- lanthanum copper oxide La2Cu2O5 [C2/m, No. 12]: HSE06 calculated bandgap energy 2.95 eV
- Sr5Pd2Bi5 [C2/m]: r2SCAN+rVV10 calculated bandgap energy 0.00 eV